Computed values

Calculations on the gas-phase protolysis WBr5 + HI → WBr4I + HBr with transition-state theory with Eckart tunneling on r²SCAN-D4//ωB97X-D3(BJ) (remark: the same calculation in ωB97M-V missed its lab check on rates; strong spin-orbit coupling is left out) yield a log₁₀ of the second-order rate constant (cm³ molecule⁻¹ s⁻¹) in the infinite-pressure limit at 100 °C of -15.2, a log₁₀ of the second-order rate constant (cm³ molecule⁻¹ s⁻¹) in the infinite-pressure limit at 200 °C of -14.9, a log₁₀ of the second-order rate constant (cm³ molecule⁻¹ s⁻¹) in the infinite-pressure limit at 300 °C of -14.7 and a log₁₀ of the second-order rate constant (cm³ molecule⁻¹ s⁻¹) in the infinite-pressure limit at 400 °C of -14.5.